DFT results

compound & case & theory & remark & C 1s BE (vs. E_vac of the adsorbate-free surface, one-point calibration to experiment) [eV] \\
\hline
TMS-functionalized α-cristobalite SiO₂(101) with 2.4 O-TMS and 2.4 OH per nm² & C atom (in a molecule with no bond to the surface; bonded to 2 H and 2 C; one of 2 alike) of intact adsorbed BuNH2, θ = 0.61 nm⁻² & PBEsol ΔSCF on r²SCAN+rVV10 geometries & its lab check passed, but had no case like this; one of several forms of this termination & 289.69 \\
clean (001)-oriented monoclinic HfO₂ surface & C atom (bonded to 3 H and N; one of 6 alike) of intact adsorbed HfCp(NMe2)3, θ = 0.95 nm⁻² & r²SCAN ΔSCF on r²SCAN+rVV10 geometries & its lab check passed, but had no case like this; the surface is metastable, as it has a lower form; partly dissociated, with a bond stretched by over 18%; a bond of the surface opens & 290.50 \\